Calculated properties

## ZrN (zirconium(III) nitride) [#225], hafnium impurity atoms dissolved, Δμ_i ≤ 0 and vacancy E_f ≥ 0 as the only bounds on the rich limits, no limits from other compounds
PBEsol on r2SCAN geometries results
remark: the same calculation in r2SCAN missed its lab check
activation energy for Zr-vacancy-mediated diffusion at equilibrium under Zr-rich conditions, referenced to the most stable site: 7.62 eV
Q (V_Zr mechanism, equilibrium, N-rich, from the most stable site): 4.64 eV